First-principles data

- Si-site-doped SiGe (F-43m) with 7.3×10²⁰ C atoms per cm³ (3.12% of that sublattice), long-range-ordered alloy, periodic impurities in the neutral charge state, lattice vectors from r2SCAN before doping, defect point group -43m: DFT (r2SCAN) (remark: not checked against measurements) mean nearest-neighbour distance of carbon 2.113 Å, C displacement from the substitutional site 0.00 Å, average first-shell distance around the replaced atom in the undoped lattice 2.402 Å